Calculated properties

| Compound | Space group | Theory | Energy of formation [eV/atom] |
|---|---|---|---|
| RbAlO2 | P41212 | PBE | -2.5 |
| BiMn2Sb | P-3m1, trigonal | r2SCAN | -0.1 |
| MgBeZnAs2 | P3m1 | r²SCAN+rVV10 | -0.4 |
| Rh4Co3Li | P-6m2, hexagonal | r2SCAN | 0.0 |
| Cr5O6F6 | C2/m, monoclinic | r²SCAN+U | -2.5 |
| AuTi2H2 | I4/mmm, tetragonal | rev-vdW-DF2 | -0.5 |
| SnCoY | F-43m, cubic | r2SCAN | -0.4 |
| Fe3Th7 | P63mc, hexagonal | PBE | -0.1 |
| ZrSe2I2 | C2/m, monoclinic | r²SCAN+rVV10 | -1.0 |
| hexagonal delafossite copper scandium oxide | - | PBE | -2.4 |
| InPd2Hf2 | P42/mnm, tetragonal | PBE | -0.6 |
| LNO327 | I4/mmm, tetragonal | r2SCAN | -2.8 |
| MnCoAc2O6 | P4/mmm, tetragonal | r²SCAN+U | -2.8 |
| Sr3SiO | Pnma, orthorhombic | r2SCAN | -1.5 |
| OsY | Pm-3m, cubic | r2SCAN | 0.0 |
| Bi2Mg2LiRb | P4/nmm, tetragonal | HSEsol | -0.6 |